Computed values

Crystal  System  Functional  Smallest separation between an O atom of the molecule and an H atom of an inhibitor [angstrom]  Vertical distance of the precursor's Hf above the undisturbed layer's highest heavy atom [angstrom]  sum of the Bader net atomic charges over the adsorbed molecule [e]
pristine W(110)  (cyclopentadienyl)trimethoxohafnium adsorbed on a full inhibitor layer of aniline (bound by aniline → C6H6N* + ½ H2; 2.7 per nm²), 1.48 nm² cell  r2SCAN+rVV10  2.13  1.1  0.00